| compound | symmetry | case | functional | result |
|---|---|---|---|---|
| ordered Sn0.5Ge0.4Si0.1 | #44 | under an applied pressure of 2 GPa | PET-OMat-S (machine-learned potential) | lowest optical phonon at the zone centre (negative if imaginary) 31.86 cm⁻¹ |
| scandium indium gallium nitride ScInGa2N4 | #156 | under an applied pressure of 1.5 GPa | DFT (r2SCAN) | lowest optical phonon at the zone centre (negative if imaginary) 78.14 cm⁻¹; mean lattice thermal conductivity at 300 K 50.82 W/(m K); lattice thermal conductivity across the c axis at 300 K 62.69 W/(m K); lattice thermal conductivity along the c axis at 300 K 27.07 W/(m K); mean lattice thermal conductivity at 300 K with a single isotope of each element 52.83 W/(m K) |
| W2Ta intermetallic | #63 | - | DFT-PBEsol | lowest optical phonon at the zone centre (negative if imaginary) 122.1 cm⁻¹ |
| BeAg2GeS4 | #82 | [110]–[001] shear strain: +2.25% | DFT-PBEsol | lowest optical phonon at the zone centre (negative if imaginary) 35.50 cm⁻¹; mean electronic relative permittivity 7.855; long-wavelength refractive index (mean over directions) 2.803 |
| cesium gold oxide Cs3AuO | #221 | - | SevenNet-0 (machine-learned potential) | lowest optical phonon at the zone centre (negative if imaginary) 23.02 cm⁻¹ |
| Li2BaCdSb2 | C2/m | - | DFT (r2SCAN) | lowest optical phonon at the zone centre (negative if imaginary) 49.66 cm⁻¹ |
| lanthanum scandium indium nitride La5ScIn2N2 | #139 | - | hybrid DFT (HSE06) | lowest optical phonon at the zone centre (negative if imaginary) 41.62 cm⁻¹ |
| potassium calcium titanium sulfide K2CaTiS4 | #10 | - | BEEF-vdW | lowest optical phonon at the zone centre (negative if imaginary) -168.2 cm⁻¹ |
| CoPtSe4 | P2/m | -1.5% uniaxial strain along [010] | rVV10 | lowest optical phonon at the zone centre (negative if imaginary) 106.4 cm⁻¹ |
| NbCrCo intermetallic | #74 | under an applied pressure of 6 GPa | hybrid DFT (HSE06) | lowest optical phonon at the zone centre (negative if imaginary) -124.7 cm⁻¹ |
| alpha-VIr | Cmmm | -1% uniaxial strain along [100] | HSEsol | lowest optical phonon at the zone centre (negative if imaginary) 133.2 cm⁻¹ |
| ZnSb2Se | #160 | - | rVV10 | lowest optical phonon at the zone centre (negative if imaginary) 32.29 cm⁻¹ |